Simulation summary

HSE gives the ZrPdNiSn (110) surface in F-43m, cubic (film 6.8 angstroms in thickness) an average DOS within approximately ±0.2 eV of the Fermi level of 0.539 states/eV per atom. GGA-PBEsol gives the TaNbAu2 (010) surface in Cmm2, orthorhombic (film 6.3 angstroms in thickness) an average DOS within approximately ±0.2 eV of the Fermi level of 0.803 states/eV per atom. HISS predicts that the (100) surface of Y5InTe4 in I4/m (9.6 Å film) has an average DOS within approximately ±0.2 eV of the Fermi level of 0.405 states/eV per atom. HSE gives the Y5CuGa4 (110) surface in P4/mmm, tetragonal (film 4.9 angstroms in thickness) an average DOS within approximately ±0.2 eV of the Fermi level of 0.618 states/eV per atom. HSE gives HfZrCTe in P-3m1, trigonal an average DOS within approximately ±0.2 eV of the Fermi level of 0.192 states/eV per atom. GGA-PBEsol gives YNiAl2 in Cmmm, orthorhombic an average DOS within approximately ±0.2 eV of the Fermi level of 0.622 states/eV per atom, a polycrystalline shear modulus in the Voigt-Reuss-Hill approximation of 48.69 GPa, an E_VRH of 125.1 GPa, a Hill-averaged Poisson ratio of 0.285, a polycrystalline P-wave velocity of 5.904 km/s and an aggregate shear-wave velocity VS of 3.240 km/s. r²SCAN+SOC predicts that the SrCu2As2 (100) surface in P4/nmm, tetragonal (film 4.2 angstroms in thickness) has an average DOS within approximately ±0.2 eV of the Fermi level of 0.400 states/eV per atom. GGA-PBEsol predicts that Pd4Au5 in I4/mmm, tetragonal has an average DOS within approximately ±0.2 eV of the Fermi level of 0.549 states/eV per atom. GGA-PBEsol gives the (100) surface of Hf2Co2Zn in Immm (8.0 Å film) an average DOS within approximately ±0.2 eV of the Fermi level of 0.739 states/eV per atom. HSE12s gives Co2WSi2 in I4/mmm, tetragonal an average DOS within approximately ±0.2 eV of the Fermi level of 0.334 states/eV per atom. PBEsol+SOC predicts that the Sc3Pt2 (10-10) surface in P-3m1, trigonal (film 15.7 angstroms in thickness) has an average DOS within approximately ±0.2 eV of the Fermi level of 0.779 states/eV per atom. r²SCAN predicts that the Co4PdNi (010) surface in Amm2, orthorhombic (film 5.1 angstroms in thickness) has an average DOS within approximately ±0.2 eV of the Fermi level of 0.798 states/eV per atom, a degree of spin polarisation around EF of -65.19 % and a max. atomic spin moment ms of 2.184 μB. LDA predicts that the MoAl2 (001) surface in Cmcm, orthorhombic (film 7.3 angstroms in thickness) has an average DOS within approximately ±0.2 eV of the Fermi level of 0.776 states/eV per atom. GGA-PBEsol gives the AgCu5 (010) surface in Cmmm, orthorhombic (film 16.4 angstroms in thickness) (remark: doubtful) an average DOS within approximately ±0.2 eV of the Fermi level of 0.380 states/eV per atom. HSE12s+SOC gives Y4NbN5 in I4, tetragonal an average DOS within approximately ±0.2 eV of the Fermi level of 0.243 states/eV per atom. rev-vdW-DF2 predicts that a 2D sheet of SnAsSe3 in R3m, rhombohedral (2-layer) has an average DOS within approximately ±0.2 eV of the Fermi level of 0.524 states/eV per atom. HSE12 predicts that Ba2CuZn in Amm2, orthorhombic has an average DOS within approximately ±0.2 eV of the Fermi level of 0.629 states/eV per atom and a mean Fermi speed of 4.418 10⁵ m/s. GGA-PBEsol predicts that the MgNiSn2 (100) surface in Cmmm, orthorhombic (film 9.2 angstroms in thickness) (remark: doubtful) has an average DOS within approximately ±0.2 eV of the Fermi level of 0.579 states/eV per atom. GGA-PBEsol predicts that La2PtSn2 in C2/m has an average DOS within approximately ±0.2 eV of the Fermi level of 0.639 states/eV per atom, a polycrystalline shear modulus in the Voigt-Reuss-Hill approximation of 34.55 GPa, an E_VRH of 90.40 GPa, a Hill-averaged Poisson ratio of 0.308, a polycrystalline P-wave velocity of 3.740 km/s and an aggregate shear-wave velocity VS of 1.969 km/s. HSE predicts that Y2FeNiGe4 in Amm2, orthorhombic has an average DOS within approximately ±0.2 eV of the Fermi level of 0.396 states/eV per atom. LDA gives a film with its surfaces parallel to the (110) planes of K2CuO2 (thickness: approx. 11 Å, indexing: ordered cell) (remark: doubtful: the run may have ended in a false, metastable or unconverged electronic or spin state) an average DOS within approximately ±0.2 eV of the Fermi level of 1.578 states/eV per atom and a max. atomic spin moment ms of 0.003 μB. AM05 predicts that the Nb5Sn (100) surface in Cmmm, orthorhombic (film 4.6 angstroms in thickness) has an average DOS within approximately ±0.2 eV of the Fermi level of 0.891 states/eV per atom. PBEsol+D3 gives the Zn6InGa8 (0001) surface in R-3, rhombohedral (film 9.4 angstroms in thickness) an average DOS within approximately ±0.2 eV of the Fermi level of 0.394 states/eV per atom. HSE gives a film with its surfaces parallel to the (010) planes of Bi2InSbTe6 (thickness ≈ 10 Å, indices referred to the ordered cell, V substituted for the outermost Sb) an average DOS within approximately ±0.2 eV of the Fermi level of 0.322 states/eV per atom, a degree of spin polarisation around EF of -3.23 % and a max. atomic spin moment ms of 2.690 μB.